Computed values

| Compound | Symmetry | Case | Method | Remark | Result |
|---|---|---|---|---|---|
| Ta3B4 | Immm | r2SCAN structure, axes a < b < c | LAK | - | ρ₀λ product along a (constant mean free path approximation) 8.96 ×10⁻¹⁶ Ω m²; resistivity–mean free path product for transport along b, constant-λ approximation 11.2 ×10⁻¹⁶ Ω m²; ρ₀λ product along c (constant mean free path approximation) 12.9 ×10⁻¹⁶ Ω m²; ρ_0λ from the directionally averaged conductivity in the constant-mean-free-path approximation 10.8 ×10⁻¹⁶ Ω m² |
| perovskite Ti3AlC | - | relaxed using the r2SCAN functional | LAK | the lattice has imaginary phonons at 295 K in one or more functionals | ρ₀ × λ, isotropic constant electron mean free path 16.5 ×10⁻¹⁶ Ω m² |
| rock-salt YTe | Fm-3m | r2SCAN structure | DFT-PBEsol | without dispersion, so weakly bound layers or chains may lie too far apart; the lattice has imaginary phonons at 295 K in one or more functionals | ρ₀ × λ, isotropic constant electron mean free path 12.1 ×10⁻¹⁶ Ω m² |
| yuanjiangite (AuSn) | - | - | TASK | not checked against measurements | ρ₀λ product along a (constant mean free path approximation) 10.6 ×10⁻¹⁶ Ω m²; ρ₀λ product along c (constant mean free path approximation) 12.3 ×10⁻¹⁶ Ω m²; orientation-averaged ρ₀λ figure of merit in the constant-mean-free-path approximation 11.1 ×10⁻¹⁶ Ω m² |
| orthorhombic CaAu2 | Imma | relaxed using the r2SCAN functional, a the shortest axis and c the longest | r²SCAN + SOC | - | ρ₀λ product along a (constant mean free path approximation) 12.9 ×10⁻¹⁶ Ω m²; resistivity–mean free path product for transport along b, constant-λ approximation 22.5 ×10⁻¹⁶ Ω m²; ρ₀λ product along c (constant mean free path approximation) 15.5 ×10⁻¹⁶ Ω m²; ρ_0λ from the directionally averaged conductivity in the constant-mean-free-path approximation 16.1 ×10⁻¹⁶ Ω m² |
| Ti2SnC MAX phase | - | - | LAK | not checked against measurements | ρ₀λ product along a (constant mean free path approximation) 10.3 ×10⁻¹⁶ Ω m²; ρ₀λ product along c (constant mean free path approximation) 26.9 ×10⁻¹⁶ Ω m²; orientation-averaged ρ₀λ figure of merit in the constant-mean-free-path approximation 13.0 ×10⁻¹⁶ Ω m² |
| hexagonal HfMoP | P-62m | relaxed using the r2SCAN functional | r²SCAN + SOC | - | ρ₀λ product along a (constant mean free path approximation) 44.9 ×10⁻¹⁶ Ω m²; ρ₀λ product along c (constant mean free path approximation) 16.9 ×10⁻¹⁶ Ω m²; ρ_0λ from the directionally averaged conductivity in the constant-mean-free-path approximation 28.9 ×10⁻¹⁶ Ω m² |
| orthorhombic KHg2 | Imma | relaxed using the r2SCAN functional, a the shortest axis and c the longest | LAK | - | ρ₀λ product along a (constant mean free path approximation) 18.2 ×10⁻¹⁶ Ω m²; resistivity–mean free path product for transport along b, constant-λ approximation 16.0 ×10⁻¹⁶ Ω m²; ρ₀λ product along c (constant mean free path approximation) 21.5 ×10⁻¹⁶ Ω m²; ρ_0λ from the directionally averaged conductivity in the constant-mean-free-path approximation 18.3 ×10⁻¹⁶ Ω m² |